DFT-r2SCAN gives WN (100) (space group Pm-3m) (slab: large) an adsorption energy of O by r2SCAN of -0.78 eV.